Relaxed structures from a DFT study of interstitial Ti in HfZrO4 (P-1)

They can include metastable forms and reference structures, such as a clean host or a free molecule. Learned potentials proposed many of the starting structures, and made any amorphous part.

A periodic cell (Hf24O96TiZr24, charge -1, atomic moments summing to 0.8 μB), relaxed in r2SCAN:
145
Lattice="4.2063 -10.4216 -5.2528 -4.2767 -10.3946 5.2606 -6.9153 -0.0147 -10.4522" pbc="T T T"
Zr -3.626 -10.692 -14.193
O -2.528 -9.074 -12.984
O -4.373 -11.36 -12.286
O -4.263 -6.102 -12.306
Zr -0.934 -10.237 -11.999
Hf -3.153 -7.606 -11.579
Hf -3.186 -12.839 -11.528
O -4.865 -8.686 -11.274
O -4.875 -14.025 -11.195
O -6.652 -16.968 -10.597
O -6.753 -11.669 -10.586
O -1.612 -11.715 -10.598
O -6.706 -6.491 -10.571
O -6.689 -1.327 -10.577
O -2.072 -9.162 -10.371
Ti -4.857 -15.854 -10.131
O -3.97 -12.156 -9.693
O -3.904 -6.957 -9.672
Hf -5.671 -18.553 -9.371
Hf -5.753 -13.283 -9.403
Hf -0.512 -8.052 -9.408
Hf -5.631 -8.019 -9.373
Hf -5.61 -2.846 -9.371
Zr -7.755 -15.779 -8.992
Zr -2.758 -10.672 -8.972
Zr -2.708 -5.442 -8.956
Zr -2.598 -15.83 -8.87
Zr -7.867 -10.637 -8.94
Zr -7.857 -5.417 -8.913
O 0.672 -9.557 -8.71
O -4.469 -9.539 -8.673
O -4.449 -4.358 -8.661
O -4.338 -14.622 -8.579
O -6.149 -16.95 -8.028
O -1.149 -11.764 -7.996
O -1.129 -6.582 -7.992
O -6.312 -11.766 -7.947
O -6.288 -6.565 -7.941
O -6.255 -1.393 -7.949
O -1.632 -9.067 -7.753
O -6.786 -14.256 -7.703
O -1.575 -14.239 -7.731
O -6.767 -9.052 -7.723
O -6.765 -3.877 -7.707
O 1.687 -11.299 -7.065
O -3.41 -16.471 -6.983
O -8.606 -11.311 -7.019
O -3.461 -11.306 -7.049
O -3.424 -6.095 -7.036
O -8.626 -6.081 -6.916
Zr -5.185 -10.204 -6.76
Zr -0.041 -10.19 -6.791
Zr -5.163 -15.382 -6.731
Zr -5.155 -4.991 -6.729
Hf -2.293 -18.028 -6.332
Hf -7.414 -12.8 -6.306
Hf -2.276 -12.8 -6.342
Hf -7.378 -7.622 -6.286
Hf -2.256 -7.608 -6.332
O -4.031 -19.091 -6.06
O -3.965 -8.696 -6.052
O 1.159 -8.67 -6.084
O -9.125 -13.893 -6.003
O -3.98 -13.873 -6.016
O -9.107 -8.709 -6.019
O -3.932 -3.476 -6.047
O -5.86 -16.902 -5.351
O -0.731 -16.898 -5.352
O -0.717 -11.686 -5.384
O -0.674 -6.489 -5.369
O -5.838 -11.706 -5.337
O -5.762 -6.519 -5.34
O -1.192 -14.348 -5.174
O -6.307 -14.346 -5.106
O -6.294 -9.164 -5.124
O -1.146 -9.127 -5.137
O -6.21 -3.898 -5.108
O -1.156 -3.938 -5.122
O 2.087 -12.146 -4.477
O -3.064 -17.389 -4.431
O -8.152 -12.185 -4.396
O -3.02 -12.148 -4.426
O -2.989 -6.967 -4.43
O -2.978 -1.746 -4.429
O -8.058 -7.137 -4.302
Hf 0.346 -13.199 -4.203
Hf -4.733 -8.026 -4.151
Hf 0.448 -8.008 -4.174
Hf -4.748 -13.221 -4.138
Hf -4.684 -2.815 -4.138
Zr -1.902 -15.841 -3.772
Zr -6.962 -10.653 -3.696
Zr -1.838 -10.603 -3.733
Zr -1.801 -5.44 -3.725
O -3.627 -14.773 -3.469
O 1.528 -14.705 -3.486
O 1.587 -9.532 -3.451
O -3.537 -4.36 -3.45
O -8.733 -9.649 -3.42
O -3.574 -9.53 -3.447
O -0.327 -16.992 -2.781
O -0.245 -11.723 -2.77
O -0.199 -6.562 -2.754
O -5.375 -11.768 -2.721
O -5.254 -6.63 -2.67
O -0.894 -14.162 -2.636
O -0.777 -19.47 -2.517
O -5.894 -14.256 -2.489
O -5.899 -9.075 -2.505
O -0.727 -9.034 -2.51
O -0.704 -3.859 -2.509
O -2.569 -16.462 -1.81
O -7.677 -11.292 -1.762
O -2.57 -11.213 -1.822
O -2.493 -6.063 -1.785
Zr 0.613 -15.373 -1.687
Zr 0.908 -4.992 -1.568
Zr -4.301 -15.384 -1.515
Zr -4.296 -10.169 -1.522
Zr 0.845 -10.182 -1.535
Zr -4.242 -4.994 -1.507
Hf -1.396 -17.991 -1.08
Hf -6.5 -12.799 -1.067
Hf -1.421 -12.751 -1.14
Hf -1.353 -7.586 -1.087
Hf -1.344 -2.4 -1.108
O -3.184 -13.8 -0.862
O -3.089 -8.645 -0.806
O -3.072 -3.449 -0.827
O -4.956 -11.658 -0.104
O -0.54 -14.225 -0.019
O -0.34 -19.599 0.089
O -5.415 -9.114 0.118
O -0.279 -9.11 0.111
O -0.266 -3.938 0.115
O -2.105 -17.349 0.785
O -2.178 -12.083 0.777
O -2.123 -6.928 0.834
Hf -3.842 -13.219 1.087
Hf -3.845 -8.017 1.087
Zr -6.068 -10.619 1.534
O -2.663 -14.687 1.801
O -2.676 -9.515 1.807
O -4.495 -11.761 2.51
Zr -3.408 -10.191 3.713

A periodic cell (Hf24O96TiZr24, charge -2), relaxed in r2SCAN:
145
Lattice="4.2063 -10.4216 -5.2528 -4.2767 -10.3946 5.2606 -6.9153 -0.0147 -10.4522" pbc="T T T"
Zr -3.605 -10.63 -14.194
O -2.494 -9.059 -12.972
O -4.333 -11.241 -12.285
O -4.258 -6.082 -12.248
Zr -0.92 -10.209 -11.995
Hf -3.177 -12.779 -11.606
Hf -3.125 -7.608 -11.552
O -4.953 -13.821 -11.325
O -4.857 -8.675 -11.272
O -6.715 -16.906 -10.576
O -6.718 -11.681 -10.568
O -1.602 -11.676 -10.593
O -6.705 -6.499 -10.562
O -6.691 -1.288 -10.595
O -2.328 -14.253 -10.478
O -2.05 -9.133 -10.348
O -3.944 -12.104 -9.683
O -3.9 -6.956 -9.645
Hf -5.597 -18.428 -9.379
Hf -5.608 -13.242 -9.378
Hf -5.615 -8.045 -9.375
Hf -0.497 -8.023 -9.37
Hf -5.636 -2.802 -9.419
Zr -2.605 -15.786 -9.009
Zr -7.867 -5.441 -8.983
Zr -7.845 -15.861 -8.929
Zr -7.829 -10.64 -8.927
Zr -2.715 -10.644 -8.944
Zr -2.726 -5.428 -8.923
O -4.435 -14.709 -8.658
O -4.444 -9.54 -8.653
O 0.675 -9.544 -8.685
O -4.456 -4.304 -8.712
O -6.24 -16.982 -7.957
O -6.263 -11.789 -7.951
O -1.164 -11.774 -7.957
O -6.324 -6.615 -7.998
O -6.209 -1.324 -7.98
O -1.149 -6.559 -7.944
O -6.902 -3.752 -7.862
O -6.749 -14.279 -7.71
O -1.638 -14.265 -7.715
O -6.75 -9.082 -7.721
O -1.618 -9.044 -7.728
O -3.386 -16.507 -7.058
O 1.685 -11.31 -7.06
O -8.566 -11.296 -7.014
O -3.457 -11.325 -7.028
O -8.546 -6.063 -7.019
O -3.542 -6.114 -6.964
Zr -5.366 -4.98 -6.917
Zr -5.137 -15.41 -6.769
Zr -0.046 -10.202 -6.768
Zr -5.172 -10.213 -6.745
Hf -2.291 -18.013 -6.321
Hf -7.391 -12.821 -6.311
Hf -2.261 -12.814 -6.318
Hf -7.37 -7.593 -6.292
Hf -2.235 -7.576 -6.265
O 1.191 -8.715 -6.06
O -3.999 -19.089 -6.016
O -9.121 -13.864 -6.038
O -3.975 -13.908 -6.013
O -9.093 -8.667 -6.034
O -3.959 -8.722 -6.023
O -3.942 -3.603 -5.964
O -0.718 -16.915 -5.37
O -5.724 -6.565 -5.363
O -5.839 -16.896 -5.321
O -5.817 -11.735 -5.326
O -0.69 -11.718 -5.349
O -0.537 -6.552 -5.337
O -6.313 -14.357 -5.094
O -1.157 -14.358 -5.119
O -6.323 -9.212 -5.118
O -1.144 -9.18 -5.128
O -1.023 -3.877 -5.111
Ti -3.949 -5.48 -4.881
O -3.041 -17.359 -4.417
O -3.004 -12.202 -4.405
O 2.131 -12.163 -4.437
O -8.166 -12.144 -4.425
O -8.087 -6.95 -4.427
O 2.175 -6.987 -4.431
O -3.023 -1.753 -4.44
O -2.9 -7.17 -4.29
Hf 0.401 -13.234 -4.153
Hf 0.41 -8.038 -4.151
Hf -4.81 -2.883 -4.17
Hf -4.745 -13.255 -4.118
Hf -4.725 -8.15 -4.134
Zr -1.844 -15.844 -3.702
Zr -6.962 -10.68 -3.685
Zr -1.815 -10.665 -3.709
Zr -1.649 -5.423 -3.677
O 1.514 -14.79 -3.486
O 1.578 -9.551 -3.457
O -3.588 -14.763 -3.406
O -3.593 -9.677 -3.431
O -8.663 -9.529 -3.398
O -3.396 -4.224 -3.353
O -5.18 -6.521 -2.818
O -0.26 -16.983 -2.748
O -5.383 -11.798 -2.698
O -0.225 -11.783 -2.734
O -0.084 -6.65 -2.668
O -0.759 -19.465 -2.503
O -5.922 -14.279 -2.467
O -0.748 -14.266 -2.503
O -0.753 -9.096 -2.508
O -5.864 -9.048 -2.477
O -0.626 -3.805 -2.495
O -2.554 -16.498 -1.786
O -7.701 -11.336 -1.775
O -2.528 -11.3 -1.769
O -2.456 -6.053 -1.749
Zr -4.315 -15.397 -1.47
Zr 0.848 -15.391 -1.53
Zr -4.272 -10.223 -1.492
Zr 0.853 -10.182 -1.532
Zr -4.205 -4.976 -1.504
Zr 0.89 -5.004 -1.53
Hf -1.393 -18.007 -1.081
Hf -1.355 -12.813 -1.079
Hf -1.35 -7.609 -1.098
Hf -1.335 -2.384 -1.107
Hf -6.526 -12.844 -1.014
O -3.051 -13.878 -0.797
O -3.093 -8.678 -0.822
O -3.041 -3.454 -0.784
O -4.944 -11.689 -0.089
O -0.273 -19.534 0.113
O -0.283 -14.34 0.128
O -5.411 -9.141 0.135
O -0.265 -9.123 0.11
O -0.255 -3.936 0.058
O -2.094 -12.145 0.822
O -2.125 -6.973 0.802
Hf -3.802 -13.208 1.119
Hf -3.845 -8.03 1.09
Zr -6.097 -10.652 1.531
O -2.66 -14.763 1.798
O -2.659 -9.535 1.792
O -4.481 -11.73 2.51
Zr -3.379 -10.168 3.71

A periodic cell (Hf12O48TiZr12, charge -1, net moment 1 μB), relaxed in HSE06 with forces of up to 0.10 eV/Å left:
73
Lattice="-6.0065 5.1987 -5.2178 -6.0416 -5.2094 -5.2139 -3.3502 0.0228 10.493" pbc="T T T"
O -8.541 -0.872 -7.023
Zr -10.265 0.197 -6.727
Hf -7.388 2.83 -6.357
Hf -7.349 -2.378 -6.281
O -9.171 1.793 -6.079
O -10.913 -1.27 -5.308
O -6.526 1.363 -5.234
O -6.296 -3.982 -5.098
O -11.404 1.262 -5.073
O -8.051 -1.726 -4.415
O -8.143 3.515 -4.425
Hf -4.812 2.318 -4.17
Hf -9.783 -2.789 -4.105
Hf -9.825 2.385 -4.126
Zr -12.047 -0.231 -3.669
Zr -6.789 -0.149 -3.748
O -8.628 0.915 -3.413
O -5.195 -1.308 -2.785
O -10.457 -1.348 -2.706
O -5.385 3.854 -2.693
O -5.845 -3.834 -2.476
O -10.945 1.348 -2.479
O -5.832 1.359 -2.45
O -12.774 -0.916 -1.77
O -7.589 -0.871 -1.81
O -2.501 -0.793 -1.777
O -7.669 4.319 -1.784
Zr -9.326 0.213 -1.542
Zr -4.22 0.258 -1.49
Zr -14.489 0.195 -1.448
Hf -6.455 -2.363 -1.069
Hf -6.46 2.835 -1.056
O -8.152 -3.464 -0.768
O -8.167 1.724 -0.787
O -3.029 1.755 -0.771
O -10.034 -1.28 -0.112
O -4.918 -1.23 -0.098
O -10.492 1.238 0.081
O -5.342 1.294 0.166
O -12.395 -1.753 0.815
O -7.203 3.488 0.82
O -7.2 -1.701 0.853
Hf -8.901 -2.81 1.127
Hf -8.963 2.405 1.08
Zr -11.219 -0.249 1.495
Zr -0.92 -0.24 1.527
Zr -6.031 -0.176 1.573
O -7.742 -4.332 1.848
O -12.958 0.758 1.826
O -7.758 0.912 1.816
O -2.621 0.898 1.851
O -9.646 -1.346 2.483
O -4.494 -1.331 2.532
O -10.214 1.419 2.634
O -9.466 3.831 2.577
O -9.993 -3.823 2.812
O -4.939 1.345 2.781
O -6.824 -0.861 3.561
Zr -8.689 0.25 3.598
Zr -3.344 0.239 3.746
Hf -5.564 -2.408 4.176
Hf -5.569 2.804 4.197
O -7.289 -3.501 4.469
O -7.275 1.601 4.529
O -9.039 -1.318 5.135
O -3.969 -1.282 5.126
O -9.147 3.952 5.171
O -4.381 1.312 5.38
Ti -7.263 -0.205 5.598
O -6.244 -1.895 6.171
Hf -8.068 -2.899 6.373
Zr -5.012 -0.162 6.865
O -6.738 1.02 7.144

A periodic cell (Hf12O48TiZr12, charge -2), relaxed in HSE06:
73
Lattice="-6.0065 5.1987 -5.2178 -6.0416 -5.2094 -5.2139 -3.3502 0.0228 10.493" pbc="T T T"
O -8.543 -0.87 -7.017
Zr -10.263 0.197 -6.726
Hf -7.381 2.834 -6.361
Hf -7.345 -2.379 -6.287
O -9.176 1.796 -6.077
O -10.906 -1.266 -5.309
O -6.546 1.361 -5.224
O -6.308 -3.989 -5.092
O -11.405 1.263 -5.068
O -8.054 -1.729 -4.415
O -8.153 3.523 -4.425
Hf -9.785 -2.791 -4.106
Hf -9.835 2.391 -4.12
Zr -12.037 -0.229 -3.657
Zr -6.793 -0.148 -3.749
O -8.632 0.923 -3.413
O -5.199 -1.315 -2.788
O -10.449 -1.345 -2.708
O -5.388 3.845 -2.69
O -5.847 -3.838 -2.474
O -10.941 1.374 -2.473
O -5.826 1.353 -2.453
O -12.755 -0.901 -1.752
O -7.595 -0.869 -1.816
O -2.491 -0.796 -1.79
O -7.673 4.317 -1.778
Zr -9.339 0.23 -1.535
Zr -4.202 0.248 -1.507
Zr -14.491 0.196 -1.443
Hf -6.462 -2.362 -1.077
Hf -6.461 2.835 -1.052
O -8.14 -3.467 -0.768
O -8.152 1.713 -0.783
O -3.027 1.755 -0.779
O -10.035 -1.261 -0.113
O -4.914 -1.231 -0.102
O -10.488 1.247 0.084
O -5.334 1.291 0.159
O -12.39 -1.769 0.828
O -7.195 -1.694 0.832
O -7.174 3.475 0.838
Hf -8.882 -2.804 1.141
Hf -8.965 2.409 1.098
Zr -11.217 -0.243 1.486
Zr -0.928 -0.244 1.542
Zr -6.039 -0.172 1.568
O -12.974 0.736 1.822
O -7.761 0.904 1.802
O -7.733 -4.335 1.854
O -2.632 0.9 1.859
O -9.675 -1.351 2.473
O -4.498 -1.307 2.543
O -10.249 1.426 2.631
O -9.435 3.824 2.596
O -9.977 -3.815 2.82
O -4.962 1.354 2.771
O -6.909 -0.898 3.502
Zr -8.697 0.246 3.578
Zr -3.383 0.237 3.761
Hf -5.571 -2.336 4.22
Hf -5.573 2.787 4.21
O -7.291 -3.497 4.477
O -7.29 1.622 4.504
O -9.045 -1.324 5.138
O -3.864 -1.309 5.146
O -9.149 3.952 5.183
O -4.328 1.357 5.392
Ti -7.26 -0.233 5.563
O -6.245 -1.918 6.202
Hf -8.162 2.325 6.311
Hf -8.069 -2.907 6.369
Zr -5 -0.17 6.807
O -6.736 0.996 7.121

A periodic cell (Hf12O48TiZr12, charge -1, net moment 1 μB), relaxed in DD-RSH-CAM with forces of up to 0.18 eV/Å left:
73
Lattice="-6.0065 5.1987 -5.2178 -6.0416 -5.2094 -5.2139 -3.3502 0.0228 10.493" pbc="T T T"
O -8.555 -0.899 -7.046
Zr -10.26 0.196 -6.724
Hf -7.391 2.829 -6.359
Hf -7.351 -2.377 -6.279
O -9.158 1.771 -6.057
O -10.925 -1.272 -5.319
O -6.522 1.379 -5.23
O -6.283 -3.98 -5.088
O -11.392 1.263 -5.062
O -8.062 -1.709 -4.44
O -8.157 3.538 -4.448
Hf -4.812 2.324 -4.173
Hf -9.778 -2.789 -4.109
Hf -9.82 2.386 -4.126
Zr -6.79 -0.144 -3.751
Zr -12.051 -0.231 -3.671
O -8.613 0.939 -3.389
O -5.208 -1.311 -2.791
O -10.467 -1.345 -2.717
O -5.404 3.859 -2.702
O -5.83 -3.84 -2.465
O -10.928 1.343 -2.471
O -5.819 1.359 -2.443
O -12.785 -0.935 -1.793
O -7.601 -0.891 -1.828
O -2.52 -0.814 -1.804
O -7.689 4.295 -1.809
Zr -9.318 0.214 -1.542
Zr -4.217 0.253 -1.49
Zr -14.483 0.192 -1.45
Hf -6.46 -2.363 -1.068
Hf -6.467 2.835 -1.058
O -8.154 1.703 -0.764
O -3.015 1.731 -0.759
O -8.137 -3.485 -0.744
O -10.044 -1.28 -0.118
O -4.931 -1.232 -0.106
O -10.481 1.241 0.089
O -5.329 1.295 0.174
O -12.402 -1.735 0.798
O -7.213 -1.681 0.841
O -7.216 3.512 0.798
Hf -8.897 -2.811 1.128
Hf -8.96 2.406 1.08
Zr -11.221 -0.247 1.496
Zr -0.931 -0.239 1.524
Zr -6.034 -0.172 1.573
O -7.742 0.934 1.838
O -7.724 -4.31 1.872
O -12.941 0.778 1.851
O -2.607 0.921 1.875
O -9.654 -1.341 2.479
O -4.512 -1.33 2.524
O -10.2 1.416 2.639
O -9.478 3.836 2.571
O -9.982 -3.826 2.818
O -4.922 1.343 2.791
O -6.824 -0.865 3.563
Zr -8.681 0.252 3.599
Zr -3.339 0.239 3.751
Hf -5.565 -2.417 4.178
Hf -5.569 2.808 4.197
O -7.28 -3.525 4.489
O -7.266 1.594 4.541
O -9.038 -1.322 5.133
O -3.981 -1.287 5.117
O -9.161 3.954 5.163
O -4.37 1.314 5.386
Ti -7.27 -0.199 5.595
O -6.259 -1.887 6.149
Hf -8.067 -2.906 6.38
Zr -5.016 -0.159 6.866
O -6.749 1.012 7.139

A periodic cell (Hf12O48TiZr12, charge -2), relaxed in DD-RSH-CAM with forces of up to 0.12 eV/Å left:
73
Lattice="-6.0065 5.1987 -5.2178 -6.0416 -5.2094 -5.2139 -3.3502 0.0228 10.493" pbc="T T T"
O -8.558 -0.895 -7.039
Zr -10.258 0.196 -6.722
Hf -7.385 2.835 -6.363
Hf -7.347 -2.379 -6.287
O -9.164 1.773 -6.055
O -10.917 -1.27 -5.32
O -6.543 1.376 -5.219
O -6.295 -3.987 -5.082
O -11.392 1.264 -5.056
O -8.064 -1.711 -4.441
O -8.168 3.545 -4.446
Hf -9.78 -2.791 -4.109
Hf -9.83 2.392 -4.119
Zr -6.795 -0.143 -3.752
Zr -12.04 -0.23 -3.658
O -8.616 0.948 -3.389
O -5.214 -1.317 -2.794
O -10.458 -1.34 -2.72
O -5.407 3.851 -2.698
O -5.833 -3.844 -2.463
O -10.923 1.371 -2.465
O -5.814 1.353 -2.446
O -12.767 -0.921 -1.773
O -7.607 -0.888 -1.835
O -2.511 -0.818 -1.815
O -7.693 4.293 -1.801
Zr -9.331 0.231 -1.534
Zr -4.199 0.243 -1.508
Zr -14.485 0.192 -1.445
Hf -6.468 -2.361 -1.075
Hf -6.468 2.834 -1.054
O -8.139 1.692 -0.76
O -3.013 1.731 -0.766
O -8.125 -3.488 -0.742
O -10.048 -1.261 -0.12
O -4.926 -1.234 -0.11
O -10.477 1.249 0.093
O -5.321 1.293 0.166
O -12.398 -1.752 0.81
O -7.209 -1.671 0.818
O -7.185 3.498 0.817
Hf -8.876 -2.804 1.144
Hf -8.96 2.41 1.1
Zr -11.221 -0.241 1.486
Zr -0.941 -0.243 1.542
Zr -6.041 -0.167 1.566
O -12.958 0.755 1.846
O -7.744 0.924 1.824
O -7.714 -4.314 1.878
O -2.619 0.922 1.883
O -9.684 -1.345 2.468
O -4.516 -1.304 2.538
O -10.235 1.423 2.636
O -9.447 3.828 2.591
O -9.963 -3.816 2.827
O -4.945 1.353 2.778
O -6.914 -0.905 3.5
Zr -8.691 0.246 3.576
Zr -3.38 0.236 3.766
Hf -5.573 -2.341 4.222
Hf -5.573 2.789 4.209
O -7.284 -3.519 4.497
O -7.285 1.614 4.514
O -9.042 -1.327 5.134
O -3.87 -1.319 5.142
O -9.165 3.955 5.175
O -4.315 1.36 5.398
Ti -7.258 -0.224 5.553
O -6.261 -1.913 6.183
Hf -8.165 2.33 6.309
Hf -8.069 -2.912 6.377
Zr -5.006 -0.168 6.806
O -6.746 0.989 7.115
